{"formula": "Al4HfNi2Y", "sg": "#38", "case": "neutral Al antisite on the Ni site (next to 6 Al and 3 Hf), supercell size: 32 atoms", "xc": "GGA-PBEsol", "density of states within about 0.4 eV of the Fermi energy [states/eV per atom]": 0.389}
{"formula": "Zr3TiMo2N6", "sg": "P-1", "xc": "r²SCAN", "density of states within about 0.4 eV of the Fermi energy [states/eV per atom]": 0.392}
{"formula": "Hf2Se6Sn", "sg": "#12", "xc": "rVV10", "density of states within about 0.4 eV of the Fermi energy [states/eV per atom]": 0.198}
{"formula": "Al4Cu3Pt2", "sg": "#10", "xc": "r²SCAN+SOC", "density of states within about 0.4 eV of the Fermi energy [states/eV per atom]": 0.335}
{"formula": "ScCuB", "sg": "Cmcm", "xc": "MS-B86bl", "density of states within about 0.4 eV of the Fermi energy [states/eV per atom]": 0.357}
{"formula": "AlC4CrTa6", "sg": "#187", "case": "neutral missing Cr atom, supercell size: 48 atoms", "xc": "HSE", "density of states within about 0.4 eV of the Fermi energy [states/eV per atom]": 0.237, "spin polarization around the Fermi energy [%]": 27.81, "net spin magnetic moment per cell [μ_B]": 7.072, "largest local magnetic moment (spin contribution) [μ_B]": 3.196}
{"formula": "VMoC", "sg": "Pca21", "case": "B substituting for C, 1 in 8", "xc": "r²SCAN", "density of states within about 0.4 eV of the Fermi energy [states/eV per atom]": 0.508}
{"formula": "NbO", "sg": "Pm-3m", "case": "Si substituting for Nb, 1 in 12", "xc": "GGA-PBEsol", "density of states within about 0.4 eV of the Fermi energy [states/eV per atom]": 0.370}
{"formula": "CHfN2Ti3", "sg": "#1", "xc": "r²SCAN", "density of states within about 0.4 eV of the Fermi energy [states/eV per atom]": 0.338}
{"formula": "Pt4S3Se7Ti", "sg": "#156", "case": "neutral Se antisite on the S site (site 3 of 3), supercell size: 45 atoms", "xc": "rev-vdW-DF2", "remark": "doubtful: the average over energy may be far from the value at the Fermi level itself, and can even change the other way", "density of states within about 0.4 eV of the Fermi energy [states/eV per atom]": 0.248}
{"formula": "Al2InPd8", "sg": "#2", "case": "neutral missing Al atom, supercell size: 33 atoms", "xc": "r²SCAN", "remark": "doubtful: the average over energy may be far from the value at the Fermi level itself, and can even change the other way", "density of states within about 0.4 eV of the Fermi energy [states/eV per atom]": 0.428}
{"formula": "Sr2Pd3AuGa4", "sg": "P-4m2", "case": "Li substituting for Ga (site 1 of 3), 1 in 16", "xc": "HSE03", "density of states within about 0.4 eV of the Fermi energy [states/eV per atom]": 0.430}
{"formula": "BiIn", "sg": "#129", "case": "Te-for-Bi substitution, 1 out of 16", "xc": "HSE", "remark": "doubtful: it relaxed to a cell whose proportions differ from the given one's by over 8%", "density of states within about 0.4 eV of the Fermi energy [states/eV per atom]": 0.240}
{"formula": "Ge3Nb2Zr3", "sg": "#193", "xc": "GGA-PBEsol", "density of states within about 0.4 eV of the Fermi energy [states/eV per atom]": 0.601}
{"formula": "FeAl3Si2", "sg": "Pbcn", "case": "Zn substituting for Fe, 12.5% Zn", "xc": "GGA-PBEsol", "density of states within about 0.4 eV of the Fermi energy [states/eV per atom]": 0.262}
{"formula": "La3SSe2", "sg": "#164", "case": "I-for-S substitution, 1 out of 4", "xc": "GGA-PBEsol", "density of states within about 0.4 eV of the Fermi energy [states/eV per atom]": 0.589}
{"formula": "CNbSnTi", "sg": "#164", "xc": "HSE12s", "density of states within about 0.4 eV of the Fermi energy [states/eV per atom]": 0.399}
{"formula": "CoRuTaZn", "sg": "#216", "case": "Pt-for-Ru substitution, 1 out of 8", "xc": "HSE", "density of states within about 0.4 eV of the Fermi energy [states/eV per atom]": 0.283}
{"formula": "Ge3HfPt4Sr2", "sg": "#21", "case": "Au-for-Pt substitution (site 1 of 3), 1 out of 12", "xc": "HISS", "density of states within about 0.4 eV of the Fermi energy [states/eV per atom]": 0.388}
{"formula": "PdRh2Y5", "sg": "#69", "case": "neutral interstitial Rh, supercell size: 32 atoms", "xc": "MVS", "density of states within about 0.4 eV of the Fermi energy [states/eV per atom]": 0.751}
{"formula": "Rh3Zn", "sg": "#139", "case": "neutral O interstitial defect, supercell size: 32 atoms", "xc": "HSE12s", "density of states within about 0.4 eV of the Fermi energy [states/eV per atom]": 0.515}
{"formula": "Pd5SSc", "sg": "#123", "case": "neutral missing S atom, supercell size: 28 atoms", "xc": "r²SCAN", "density of states within about 0.4 eV of the Fermi energy [states/eV per atom]": 0.355}
{"formula": "CGe2Si", "sg": "#6", "case": "neutral interstitial C, supercell size: 24 atoms", "xc": "r²SCAN", "density of states within about 0.4 eV of the Fermi energy [states/eV per atom]": 0.104}
{"formula": "Pd2Ta", "sg": "#71", "case": "Pb-for-Pd substitution, 1 out of 18", "xc": "HSE", "density of states within about 0.4 eV of the Fermi energy [states/eV per atom]": 0.411}
{"formula": "Y5ZrN6", "sg": "C2/m", "case": "C substituting for N (site 1 of 2), 1 in 18", "xc": "GGA-PBEsol", "density of states within about 0.4 eV of the Fermi energy [states/eV per atom]": 0.105}
{"formula": "AlAs4In5N2", "sg": "#156", "case": "neutral missing In atom (site 4 of 5), supercell size: 36 atoms", "xc": "GGA-PBEsol", "density of states within about 0.4 eV of the Fermi energy [states/eV per atom]": 0.231}
{"formula": "La2PPt2Sb", "sg": "#156", "case": "neutral Sb antisite on the P site, supercell size: 24 atoms", "xc": "LDA", "density of states within about 0.4 eV of the Fermi energy [states/eV per atom]": 0.406}
{"formula": "Mo2NbS10Ta2", "sg": "#1", "case": "I-for-S substitution (site 5 of 10), 1 out of 20", "xc": "rVV10", "density of states within about 0.4 eV of the Fermi energy [states/eV per atom]": 0.417}
{"formula": "CaF2-type NiSi2", "xc": "GGA-PBEsol", "density of states within about 0.4 eV of the Fermi energy [states/eV per atom]": 0.325}
{"formula": "Y3Mn2Ge7", "sg": "P2/m", "xc": "HSE12", "density of states within about 0.4 eV of the Fermi energy [states/eV per atom]": 0.389}
{"formula": "CuGaGe", "sg": "#216", "xc": "HISS", "remark": "doubtful", "density of states within about 0.4 eV of the Fermi energy [states/eV per atom]": 0.278}
{"formula": "Mo3TaW5", "sg": "#2", "case": "neutral missing Mo atom (site 3 of 4), supercell size: 36 atoms", "xc": "HSE", "density of states within about 0.4 eV of the Fermi energy [states/eV per atom]": 0.397}